Simulation summary

* U3Si (I4/mcm): revPBE net moment 0.0 μB per atom
* USi3 (Pm-3m, no. 221): revTPSS net moment 0.0 μB per atom
* ferberite (FeWO4) (P2/c): AM05 (remark: in its own antiferromagnetic order) net moment 0.0 μB per atom
* Ni3S2 (R32, no. 155): LDA net moment 0.0 μB per atom
* α-Ce3Al: LDA net moment 0.0 μB per atom
* Ba2EuSbO6 (Fm-3m, no. 225): r2SCANh (remark: in its own antiferromagnetic order) net moment 0.0 μB per atom
* TbMnO3 (Pnma, no. 62): r2SCAN+D3 (remark: in its own antiferromagnetic order; 4f moments left out) net moment 0.0 μB per atom
* ilmenite FeTiO3 (R-3, no. 148): revPBE net moment 0.8 μB per atom
* tetragonal Mo5Si3 (I4/mcm): r2SCAN-L net moment 0.0 μB per atom
* K3GdF6 (P21/c, no. 14): r2SCAN+D3 net moment 0.7 μB per atom
* MoF5 (C2/m, no. 12): HSEsol (remark: it relaxed far from the starting structure) net moment 0.0 μB per atom
* URu2Si2 (I4/mmm, no. 139): r2SCAN0 net moment 0.5 μB per atom